| Formula | Symmetry | Case | Functional | Remark | Result | expt. |
|---|---|---|---|---|---|---|
| AlCr$_8$ | #139 | - | r2SCAN | - | atomic volume 11.5 A^3/atom | - |
| Ba$_2$O$_6$SnTi | #123 | - | PBEsol | - | atomic volume 13.3 A^3/atom | - |
| Al$_4$Ge$_2$PtSc$_2$ | #139 | - | PBEsol | - | atomic volume 17.7 A^3/atom | - |
| Ti4C5 | I4/m | on the lattice of Ti4N5 | N12 | - | computed band-gap energy 0.00 eV | - |
| MgMoN2 | P63/mmc | +0.5% uniaxial strain along [11-20] | LDA | - | direction-averaged hole mass m$_h$ (harmonic mean) 0.393 m_0; energy difference ΔE with respect to the unstrained lattice 0.347 meV per atom; σ (uniaxial, tension positive) 2.639 GPa | - |
| MgCd2Te3 | C2 | +3% shear strain between [100] and [010] | optB88-vdW | - | CBM effective mass 0.08 m_0 | - |
| Hg$_7$In | #225 | - | PET-OMat-S (machine-learned potential) | - | ΔE$_f$ -0.01 eV per atom | - |
| CaF$_5$V | #71 | - | r2SCAN | not the ground state | largest atomic spin magnetic moment 1.866 μ_B | - |
| L10 CoPt | P4/mmm | -2.25% biaxial strain in the (001) plane | PBEsol | doubtful | energy difference ΔE with respect to the unstrained lattice 18.20 meV per atom | - |
| body-centered tetragonal In | - | uniaxial [001] strain of +3%, laterally clamped | HSE12 | - | density of states within about 0.2 eV of the Fermi energy 0.363 states/eV per atom; avg. Fermi velocity v$_F$ 18.35 10⁵ m/s | - |
| PbHg2Zn3Se6 | Pmm2 | - | GLLB-SC | - | CBM effective mass 0.13 m_0 | - |
| Ba2TiSTe2Se | Immm | - | r2SCAN | - | crystallographic density D$_x$ 5.310 g/cm^3; average nearest-neighbor distance ⟨d$_{NN}$⟩ 2.832 Å; unit cell dimension a 4.848 Å; cell parameter along the b axis 5.088 Å; unit-cell parameter c 17.46 Å; mean Ti-site bond distance (CN = 6) 2.612 Å | - |
| Al$_4$PtRu$_2$ | #166 | - | PBEsol | - | bulk modulus 174 GPa | - |
| Cr3Si-type NiV$_3$ | - | uniaxial [111] strain of -3%, laterally clamped | SG4 | - | computed band-gap energy 0.00 eV | unstrained NiV3 (A15, Pm-3n): band gap 0 eV (a metal, no gap) |
| TiWPtSi3 | Amm2 | - | PET-OMat-S (machine-learned potential) | - | frequency of the lowest Γ-point optical mode (negative values denote imaginary frequencies) 89.21 cm⁻¹ | - |
| Co$_5$Cu$_7$ | #65 | - | PBEsol+DMFT | - | largest screened d-shell local moment in the paramagnetic phase 0.987 μ_B; instantaneous d-shell moment (maximum over sites) 1.633 μ_B; quasiparticle mass enhancement factor m*/m$_b$ 2.771 | - |
| C16H15 | P-1 | at 1.5 GPa | rVV10 | without LO-TO splitting | maximum zone-center phonon frequency (no LO-TO splitting) 3129 cm⁻¹ | - |
| Ti2TaCo | Ama2 | - | r2SCAN | - | crystallographic density D$_x$ 9.215 g/cm^3; average nearest-neighbor distance ⟨d$_{NN}$⟩ 2.538 Å; unit cell dimension a 4.915 Å; cell parameter along the b axis 7.020 Å; unit-cell parameter c 7.011 Å; mean Co-site bond distance (CN = 12) 2.765 Å | - |
| Rh$_2$Ta | #71 | - | PET-OMat-S (machine-learned potential) | - | atomic volume 15.4 A^3/atom | - |
| AlAs$_4$Ga$_6$N$_3$ | #160 | - | r2SCAN | - | atomic volume 17.6 A^3/atom | - |
| Cu$_4$Ni$_3$Pt | #10 | - | r2SCAN | - | crystallographic density D$_x$ 11.10 g/cm^3; average nearest-neighbor distance ⟨d$_{NN}$⟩ 2.500 Å; unit cell dimension a 5.134 Å; cell parameter along the b axis 2.598 Å; unit-cell parameter c 7.014 Å; angle between the a and c axes of the conventional cell 90.04 deg | - |
| InNbO$_8$P$_2$ | #12 | 3 GPa | Hartree-Fock | - | strong optical absorption onset E$_{onset}$ at 10 μm⁻¹ 8.745 eV; 589 nm reflectivity 5.725 %; optical constant n at 589 nm 1.629; extinction coefficient k at 589 nm 0.000; optical constant n at 193 nm 1.745; extinction coefficient k at 193 nm 0.000 | - |
| Ba4CuAgAu2O8 | I4/mmm | at 2.5 GPa | PBEsol | doubtful: the average over energy may be far from the value at the Fermi level itself, and can even change the other way | density of states within about 0.4 eV of the Fermi energy 0.631 states/eV per atom | - |
| CrFeH | Pmma | -0.75% biaxial strain in the (100) plane | PET-MAD-S 1.6 (machine-learned potential) | - | energy difference ΔE with respect to the unstrained lattice 1.315 meV per atom; mean in-plane stress σ$_∥$ (positive = tensile) -3.636 GPa | - |